First-principles data

HSE06-D3(BJ)//r2SCAN+rVV10 gives the reaction O-H* + Ti(OiPr)4 → O-Ti(OiPr)3* + iPrOH (first ligand exchange) on hydroxylated m-ZrO2(-111) with 4.5 bridging OH per nm² (periodic cell with a 1.33 nm² cross section) (remark: r2SCAN+rVV10 missed its lab check on barriers) an intrinsic activation energy (adsorbed state to transition state) of 0.81 eV, a relative energy of the TS (separated reactants = 0) of -2.88 eV, a ΔE‡_rev (adsorbed products → TS) of 0.10 eV and an overall E_a (max. rise from any state to a later state, incl. desorption) of 0.81 eV.

r2SCAN+rVV10 gives the reaction AsH3(g) + CH3* → AsH2* + CH4(g) (exchange with a surface group; the molecule's H atom bonds to the surface group's C atom, and the rest of the molecule stays on the surface) at a surface In atom on InAs (110) surface, otherwise clean (next to an H-covered As atom, in-plane cell area 1.57 nm²) (remark: not checked against measurements) a ΔE‡ (from the adsorbed state) of 0.88 eV, a saddle-point energy relative to the separated reactants of 0.24 eV and a ΔE‡_rev (adsorbed products) of 1.63 eV.